DFT results

Li$_{2}$CdLa$_{3}$Pd$_{3}$ (Amm2, #38) / OFR2 (remark: doubtful: it includes the strain energy of another functional's geometry) / ΔE$_{mix}$ vs. P$\bar{6}$2m LiLaPd and P$\bar{6}$2m CdLaPd 3.123 meV/atom